1. iron gold germanide Fe<sub>2</sub>Au<sub>3</sub>Ge [No. 194], fixed Fe<sub>2</sub>Cu<sub>3</sub>Ge cell: PBEsol mean distance to the nearest neighbour 2.458 Å, mean distance from the Au site to its 12 nearest neighbours 2.550 Å
2. In<sub>4</sub>Al<sub>2</sub>N<sub>3</sub>Sb<sub>3</sub> [No. 156], 0.5 GPa: r²SCAN+rVV10 density of states within about 0.4 eV of the Fermi level 0.332 states/eV per atom
3. scandium zinc aluminum oxide ScZn<sub>3</sub>AlO<sub>6</sub> [No. 160], 1.5 GPa: SCAN electron effective mass 0.36 m_e
4. Zr<sub>4</sub>S<sub>5</sub>Se<sub>2</sub>Te [No. 156], 2 GPa: SCAN (remark: doubtful: the average over energy may be far from the value at the Fermi level itself, and can even change the other way) density of states within about 0.4 eV of the Fermi level 0.392 states/eV per atom
5. LaGa intermetallic [No. 221]: PBEsol density of states within about 0.2 eV of the Fermi level 0.657 states/eV per atom, mean Fermi velocity 3.480 10⁵ m/s
6. manganese iron sulfide MnFeS<sub>2</sub> [No. 115]: TM (remark: doubtful) magnetic moment 0.25 μB/atom
7. SO3 [P-421c], at 1 GPa: r²SCAN+D3(BJ) electron effective mass 0.76 m_e
8. magnesium silver tin selenide MgAg<sub>2</sub>SnSe<sub>4</sub> [No. 121], +1.5% biaxial strain parallel to (110), zero out-of-plane strain: TPSSh calculated smallest direct gap 0.835 eV
9. NaSnSb [P63mc]: PET-MAD-S 1.6 (machine-learned potential) volume 31.3 Å³/atom
10. Sc<sub>4</sub>CoAg<sub>3</sub> intermetallic [No. 123], [001] axis strained uniaxially by +2.4%: LDA+SOC magnetic moment 0.00 μB/atom
11. lanthanum copper fluoride LaCuF<sub>6</sub> [No. 166]: SevenNet-l3i5+D3(BJ) (machine-learned potential) shear modulus (Hill average) 9.81 GPa, Young's modulus (Hill average) 28.52 GPa, elastic constant C11 112.0 GPa, elastic constant C12 108.9 GPa, elastic constant C13 73.05 GPa, elastic constant C33 189.9 GPa
12. Fr<sub>3</sub>HF<sub>2</sub> [No. 164]: PBEsol (remark: without LO-TO splitting) highest zone-center phonon 664 cm-1